DFT results

With r2SCAN, we obtain for the (01-12) surface of RbPO3 (R3m) (remark: may be polar) a surface energy of 0.2 J m⁻².

Calculations on the (111) surface of Heusler Co2MnSi (Fm-3m) with r2SCAN+rVV10 yield a surface energy of 3.1 J m⁻².

With r2SCAN+rVV10, we obtain for the (100) surface of InGaGe2Te (Imma) a surface energy of 0.8 J m⁻².

Calculations on a (20-21)-oriented surface of Hf-Nb-Mn-Zn compound HfNbMn3Zn (P6_3mc) with r2SCAN yield a surface energy of 2.2 J m⁻².

Calculations on a (110)-oriented surface of CaB3O4(OH)3 (P2_1/c) with r2SCAN yield a surface energy of 0.7 J m⁻².

With r2SCAN+rVV10, we obtain for a (010)-oriented surface of monoclinic N2O4 a surface energy of 0.2 J m⁻².

With r2SCAN, we obtain for a (10-12)-oriented surface of Zr-Nb-W-Fe compound Zr2Nb5WFe11 (P-6m2) a surface energy of 2.6 J m⁻².

With r2SCAN, we obtain for a (210)-oriented surface of gallium oxide (Ga2O3) (Im-3m) (remark: may be polar) a surface energy of 1.0 J m⁻².

With r2SCAN, we obtain for a (101)-oriented surface of CsBO2 (I4/mcm) a surface energy of 0.2 J m⁻².

Calculations on a (01-12)-oriented surface of strontium scandium titanium oxide (Sr7Sc6TiO18) (R-3) with r2SCAN yield a surface energy of 1.2 J m⁻².

Calculations on a (20-21)-oriented surface of zirconium oxide (Zr3O) (P6_322) with r2SCAN yield a surface energy of 2.0 J m⁻².

With r2SCAN, we obtain for a (01-12)-oriented surface of Ni-Pd compound NiPd4 (P-3m1) a surface energy of 1.6 J m⁻².

With r2SCAN+rVV10, we obtain for a (211)-oriented surface of Mn-Bi compound MnBi (P4/nmm) a surface energy of 0.3 J m⁻².

With r2SCAN, we obtain for a (11-1)-oriented surface of Li3WO4(OH) (P-1) a surface energy of 0.5 J m⁻².

With r2SCAN, we obtain for a (110)-oriented surface of titanium manganese iron nitride (Ti3MnFe2N) (F-43m) a surface energy of 2.4 J m⁻².

With r2SCAN, we obtain for the (061) surface of MAB phase Mn2AlB2 (Cmmm) a surface energy of 1.9 J m⁻².

With r2SCAN, we obtain for a (001)-oriented surface of sodium indium sulfide (NaInS2) (P-4m2) a surface energy of 0.4 J m⁻².

With r2SCAN, we obtain for a (001)-oriented surface of ordered K0.75Li0.25Ge (Pnma) a surface energy of 0.3 J m⁻².

Calculations on a (010)-oriented surface of Cu2MgGeSe4 (Pmn2_1) with r2SCAN+rVV10 yield a surface energy of 0.3 J m⁻².

With r2SCAN, we obtain for a (130)-oriented surface of vanadium tungsten germanide (V8WGe) (I4_1/a) a surface energy of 2.8 J m⁻².

Calculations on a (11-20)-oriented surface of Zr-Nb-Fe compound Zr2Nb4Fe7 (R-3m) with r2SCAN yield a surface energy of 2.5 J m⁻².

Calculations on the (310) surface of MgIn (I41/a) with r2SCAN yield a surface energy of 0.6 J m⁻².

Calculations on a (111)-oriented surface of Nb-Fe-Co-Ga compound NbFeCoGa (F-43m) with r2SCAN yield a surface energy of 2.4 J m⁻².

Calculations on a (10-10)-oriented surface of zinc zirconium nitride (ZnZrN2) (P6_3mc) with r2SCAN yield a surface energy of 1.3 J m⁻².